DFT results

B1 lead telluride(110) slab, 9.1 Å thick film by PET-OMat-S (machine-learned potential) → surface energy γ 0.19 J/m^2
Cl1 P1 Rb4 (space group Pmn2$_{1}$) by PBEsol → a-axis lattice constant 5.340 angstrom, b 8.943 angstrom, lattice parameter c 9.948 angstrom, ρ 2.854 g/cm³, ⟨d$_{NN}$⟩ 3.325 angstrom, closest atom–atom distance 3.279 angstrom
AgCu (space group P4/nmm), (110) surface, 7.9 Å film by EAM (force field) → surface energy γ 1.20 J/m^2
Cu1 O2 Rb3 (space group P2$_{1}$/c), point defect Cs$_{Rb}$ (site 2 of 3), 1 in every 12 substituted by PBEsol → substitution energy -0.03 eV
SiO2 (space group I41/amd), (100) surface, 3.5 Å film by SevenNet-l3i5 (machine-learned potential) → surface energy γ 0.76 J/m^2; vs expt.: SiO2 (phase not stated): mean surface energy = 0.3 J/m²
As1 Cd2 Cl1(11$\bar{2}$0) slab (space group P3m1), 8.9 Å thick film by PBEsol → valence band maximum below the vacuum level 5.19 eV
MgO (magnesium oxide) (space group Fm$\bar{3}$m), (001) surface plane, 4.2 Å thick film by HSE06@PBE → theoretical energy band gap 4.93 eV; vs expt.: bulk MgO (Fm-3m): band gap = 7.67 eV (ground-state structure, not zinc-blende; at Γ)
Sn4SSe2Te (space group Pm), sheet, 1 layer by LDA (remark: doubtful) → electron affinity (EA) 3.81 eV
Ge3 Hf2 N8 Si1 (space group Pm) by PET-MAD-S 1.6 (machine-learned potential) → Debye temperature derived from elastic moduli 312.9 K
monoclinic Ga2S3 (space group Cc), neutral Ga vacancy (site 1 of 2), 30-atom cell, Ga-rich by PET-OMat-S (machine-learned potential) → energy of formation 3.60 eV
S1 Se1 W1, neutral point defect V$_{S}$ in a sheet, 36-atom host supercell by HSE06@PBE → theoretical largest E$_{g}$ near the Fermi energy 1.762 eV, theoretical E$_{LUMO}$ − E$_{HOMO}$ 1.762 eV
Al1 Ga2 Li3 S6 (space group C2) by PBE+D3(BJ) → atomic volume 18.6 Å^3/atom